## IrCl dissociation step (IrCl(a) → Ir(a) + Cl(a)) on Ir(111) with an existing silicon adlayer of 16.5 atoms/nm², supercell area of 1.03 nm²
harmonic transition-state theory on RPBE//rev-vdW-DF2 results
remark: the surface itself rearranges; the layer has a lower arrangement that the search missed; the saddle has no imaginary mode on a rigid slab; counts from the reactant's rearranged layer; the top may be too high, as its layer is in a higher form than the reactant's; the layer is metastable
log10 of the reverse reaction rate per site in s⁻¹ at unit coverages and 300 °C: 4.0

## uncovered (111) face of CoSi₂ with a terminal silicon–cobalt–silicon trilayer, surface Si atom (bonded to 3 Co, and to O of the adsorbate; level with the adsorbate-free surface's top heavy atom) beside intact adsorbed NO, surface coverage 0.91 nm⁻²
r²SCAN+rVV10 results
distance from Si to its nearest bonded Co neighbour: 2.27 Å
length of the longest silicon–cobalt bond: 2.37 Å
substrate–adsorbate bond distance d(Si–O): 1.75 Å